DFT results

Within r²SCAN, CsRbPbBrI3 [Imm2] is found to have a V/N of 50.5 Å³/atom.

Mn2PtNi9 [P-3m1] was studied in PBEsol (remark: without LO-TO splitting), where its highest phonon wavenumber at q = 0 (without LO–TO splitting) equals 292 cm⁻¹.

Within r²SCAN, ordered Ba2Si0.5Ge0.5S2Se2 [Pm] is found to have a V/N of 29.4 Å³/atom.

MgAl2Se4 [I-42m] was studied in PBEsol, where its elastic modulus C33 equals 47.97 GPa, its elastic modulus C44 equals 20.17 GPa, its Poisson's ratio ν_H in the Hill approximation equals 0.298, its polycrystalline longitudinal sound velocity equals 4.068 km/s, its transverse acoustic velocity v_T in polycrystalline form equals 2.180 km/s and its Debye temperature derived from elastic moduli equals 248.8 K.

Within HSE06, Sc3Pt2Al [Immm] (-1% equibiaxial strain in (001)) is found to have a density of states within about 0.2 eV of the Fermi energy of 0.465 states/eV per atom, an energy relative to the unstrained structure of 2.078 meV/atom and an average of the two in-plane principal stresses (tension taken as positive) of -1.801 GPa.

Within r²SCAN, NbMoSi2 [Imm2] (lattice fixed to that of NbMoAs2) is found to have a density of states within about 0.2 eV of the Fermi energy of 0.628 states/eV per atom, a mean magnitude of the group velocity on the Fermi surface of 3.139 10⁵ m/s, a Drude plasma energy ħω_p averaged over directions of 3.486 eV and a ⟨ρλ⟩ (orientational average) of 15.68 10⁻¹⁶ Ω m².

ordered In2.5Al0.5N2As [P3m1] was studied in r²SCAN, where its density of states within about 0.4 eV of the Fermi energy equals 0.138 states/eV per atom.

Within WC, Ga2S2Se [I41md] is found to have a theoretical band-gap energy of 2.26 eV.

Sc2SiTe [R-3m] (+1% biaxial strain in the (10-10) plane) was studied in PBEsol, where its V/N equals 22.4 Å³/atom.

Within PBEsol, PtAu4 [I4/m] (+0.75% equibiaxial strain in (100)) is found to have a density of states within about 0.2 eV of the Fermi energy of 0.328 states/eV per atom, an energy relative to the unstrained structure of 0.689 meV/atom and an average of the two in-plane principal stresses (tension taken as positive) of 0.829 GPa.

Ca3ZnAl3Sn2 [P-62m] was studied in SevenNet-0 (machine-learned potential), where its shear modulus (VRH average) equals 17.69 GPa, its Young's modulus (Voigt–Reuss–Hill average) equals 47.11 GPa, its elastic modulus C11 equals 69.73 GPa, its elastic modulus C12 equals 39.00 GPa, its elastic modulus C13 equals 32.65 GPa and its elastic modulus C33 equals 72.77 GPa.

zinc-blende BP [F-43m] (+2% uniaxial strain along [110]) was studied in HSE06, where its theoretical band-gap energy equals 1.74 eV. As measured, unstrained BP (zinc blende, F-43m) has a band gap of 2.0 eV.

Within HSE06, Y2Sc2Sn2N [I4/mmm] is found to have an E_f of -1.24 eV atom⁻¹.

Within evGW0@r²SCAN, rhombohedral BaTiO3 [R3m] (+1.5% uniaxial strain along [11-20]) is found to have a theoretical band-gap energy of 4.25 eV. Experiment gives BaTiO3 (P4mm) a band gap of 3.2 eV (undoped).

InAl2N3 [P3m1] (+1.5% [0001] uniaxial strain) was studied in r²SCAN, where its lattice parameter along the a axis equals 3.217 Å, its c lattice constant equals 8.145 Å, its ρ equals 4.794 g cm⁻³, its average nearest-neighbor distance equals 1.929 Å, its shortest bond length from Al to its first coordination sphere equals 1.867 Å and its maximum first-shell Al–neighbour separation r_max equals 1.959 Å.

BaPtSn2 [R-3m] was studied in MACE-MPA-0 (machine-learned potential), where its V/N equals 28.9 Å³/atom.

Within HSE06, ordered In0.4Ga0.6P0.8As0.2 [Imm2] is found to have a theoretical band-gap energy of 1.75 eV.

Within HSE06, TaPd2Al [P4/mmm] (+2% biaxial strain in the (001) plane) is found to have a theoretical band-gap energy of 0.00 eV.

Ga4NP2As [Cm] (+1.2% biaxial strain in the (001) plane) was studied in r²SCAN, where its energy relative to the unstrained structure equals 2.935 meV/atom and its average of the two in-plane principal stresses (tension taken as positive) equals 2.121 GPa.

Sc2In2Al3N7 [R3m] was studied in PET-OMat-S (machine-learned potential), where its frequency of the lowest Γ-point optical mode (negative values denote imaginary frequencies) equals 69.29 cm⁻¹, its average κ_L at 300 K equals 6.045 W/m-K, its lattice thermal conductivity κ_⊥ (normal to c) at 300 K equals 6.838 W/m-K, its lattice thermal conductivity parallel to c (300 K) equals 4.458 W/m-K and its direction-averaged lattice contribution to the thermal conductivity at 300 K with every element isotopically pure equals 6.048 W/m-K.

Within PBEsol, Li2ReBr4Cl2 [P-1] (remark: not the ground state) is found to have a largest local magnetic moment (spin contribution) of 2.520 Bohr magnetons.

Within TASK, K2MgI4 [I4/mmm] is found to have a conduction-band effective mass of 0.68 mₑ.

ordered CuIn0.5Al0.5S1.5Se0.5 [P1] was studied in r²SCAN, where its lattice parameter along the a axis equals 5.474 Å, its cell length b equals 5.479 Å, its c lattice constant equals 6.693 Å, its ρ equals 4.493 g cm⁻³ and its average nearest-neighbor distance equals 2.322 Å.

Mn2FeGa [P4/mmm] was studied in WC, where its density of states within about 0.2 eV of the Fermi energy equals 0.830 states/eV per atom, its mean magnitude of the group velocity on the Fermi surface equals 2.506 10⁵ m/s, its spin polarization near the Fermi level equals -4.75 % and its largest local magnetic moment (spin contribution) equals 1.942 Bohr magnetons.

Within revPBE0, CsK2Rb2F5 [C2/m] is found to have a theoretical band-gap energy of 8.68 eV.

Within r²SCAN+D3(BJ), AsSeCl [P3m1] (P = 1 GPa) is found to have a frequency of the lowest Γ-point optical mode (negative values denote imaginary frequencies) of 98.33 cm⁻¹.

CoPtF6 [R-3] (-1.6% equibiaxial strain in (10-10)) was studied in PBEsol, where its frequency of the lowest Γ-point optical mode (negative values denote imaginary frequencies) equals 139.8 cm⁻¹.

La2PtAgZn4 [Amm2] was studied in MS0 (remark: doubtful: it includes the strain energy of another functional's geometry), where its E_f equals -0.53 eV atom⁻¹.

Within PET-MAD-S 1.6 (machine-learned potential), K3ZnF6 [P-1] (-3% equibiaxial strain in (001)) is found to have a V/N of 15.9 Å³/atom.

Within r²SCAN, calcium ferrite-type CaAl2O4 is found to have an E_f of -3.30 eV atom⁻¹. Experiment gives CaAl2O4 (orthorhombic) a formation enthalpy of -2326 kJ/mol, or -3.444 eV/atom.

Hf2PdAg [P4/mmm] was studied in LDA+U (remark: doubtful), where its density of states within about 0.2 eV of the Fermi energy equals 1.023 states/eV per atom and its mean magnitude of the group velocity on the Fermi surface equals 3.379 10⁵ m/s.

Within PBEsol, Rb2AgAuTe2 [P-6m2] is found to have an E_f of -0.62 eV atom⁻¹.